Within a collision-limit estimate on CCSD(T)//PBE0-D3(BJ), the gas-phase reaction RhCl(cod) → RhCl + cod (cod: 1,5-cyclooctadiene) (remark: not checked against measurements; spin-orbit coupling is treated only roughly) is found to have a log10 of an upper bound on the high-pressure rate constant in s⁻¹ (200 °C) of -20.6, a log10 of an upper bound on the high-pressure rate constant in s⁻¹ (300 °C) of -13.6 and a log10 of an upper bound on the high-pressure rate constant in s⁻¹ (400 °C) of -8.7.
Within a collision-limit estimate on r2SCAN-D4//PBE0-D3(BJ), the gas-phase reaction YCp2(SiMe3) → YCp2 + SiMe3 (remark: not checked against measurements) is found to have a log10 of an upper bound on the high-pressure rate constant in s⁻¹ (200 °C) of -6.1, a log10 of an upper bound on the high-pressure rate constant in s⁻¹ (300 °C) of -1.7 and a log10 of an upper bound on the high-pressure rate constant in s⁻¹ (400 °C) of 1.4.